CoC2N2S2 (C2/m) was studied in rVV10, where its net moment equals 0.14 μB per atom.